With transition-state theory on rev-vdW-DF2//r2SCAN+rVV10, we obtain for the reaction O-H* + Hf(NMe2)4 → O-Hf(NMe2)3* + HNMe2 (Hf(NMe2)4 = tetrakis(dimethylamido)hafnium) at a full inhibitor layer of ethanol (bound by EtOH + OH* → C2H5O* + H2O; 5.4 per nm²), less one molecule per cell, on amorphous Al2O3 with 7.2 OH per nm² (1.11 nm² cell, gas at 10 Pa) (remark: not checked against measurements; from a constrained structure, not a true saddle; one patch of a glass that a learned potential made; the slab has a lower form; with estimated vibrations) a log10 of the net rate per site in s⁻¹ at 150 °C, ignoring competing reactions of -15.0, a log10 of the net rate per site in s⁻¹ at 250 °C, ignoring competing reactions of -13.1 and a log10 of the net rate per site in s⁻¹ at 350 °C, ignoring competing reactions of -11.9.
With transition-state theory on r2SCAN+rVV10, we obtain for the reaction [C2H4S2]H* + HfCl4 → [C2H4S2]HfCl3* + HCl at a full inhibitor layer of 1,2-ethanedithiol (bound by ethanedithiol + NH2* → C2H5S2* + NH3; 3.4 per nm²), less one molecule per cell, on amorphous Si3N4 with surface densities of 4.3 NH2 and 4.3 NH per nm² (supercell area 1.16 nm², p_gas = 10 Pa) (remark: not checked against measurements; a lower path may exist; its edge-sharing tetrahedra may be unusually reactive; one patch of a glass that a learned potential made; the reference layer relaxed to a lower form; the slab has a lower form; with estimated vibrations) a log10 of the net rate per site in s⁻¹ at 150 °C, ignoring competing reactions of -3.9, a log10 of the net rate per site in s⁻¹ at 250 °C, ignoring competing reactions of -2.7 and a log10 of the net rate per site in s⁻¹ at 350 °C, ignoring competing reactions of -2.3.
Calculations on the reaction RuO4 → RuO3* + O* at a full inhibitor layer of 1-hexyne (bound by BuCCH → C6H9* + ½ H2; 6.1 per nm²), less one molecule per cell, on Cu (111), bare (supercell area 1.48 nm², p_gas = 10 Pa) with transition-state theory on rev-vdW-DF2//r2SCAN+rVV10 (remark: not checked against measurements; from a constrained structure, not a true saddle; the product can fall back, so it assumes a further step that takes 1 s; with estimated vibrations) yield a log10 of the net rate per site in s⁻¹ at 150 °C, ignoring competing reactions of -4.9, a log10 of the net rate per site in s⁻¹ at 250 °C, ignoring competing reactions of -3.8 and a log10 of the net rate per site in s⁻¹ at 350 °C, ignoring competing reactions of -3.1.
Calculations on the reaction Ru(tmm)(CO)3 → Ru(tmm)(CO)2* + CO* (Ru(tmm)(CO)3 = tricarbonyl(trimethylenemethane)ruthenium) at a full inhibitor layer of 1,2,4-triazole (bound by triazole → C2H3N3*; 3.8 per nm²) on Ru (0001), bare (supercell area 1.57 nm², p_gas = 10 Pa) with transition-state theory on optB88-vdW//r2SCAN+rVV10 (remark: not checked against measurements; an unconfirmed saddle; the inhibitors move aside, over an unknown barrier; the product can fall back, so it assumes a further step that takes 1 s; with estimated vibrations) yield a log10 of the net rate per site in s⁻¹ at 150 °C, ignoring competing reactions of -3.9, a log10 of the net rate per site in s⁻¹ at 250 °C, ignoring competing reactions of -3.9 and a log10 of the net rate per site in s⁻¹ at 350 °C, ignoring competing reactions of -5.4.